Simulation summary

NbTeF₂ (No. 123) by WC → formation energy -1.86 eV/atom
GeSnC (No. 156) by PET-OMAD-S (machine-learned potential) → formation energy 0.62 eV/atom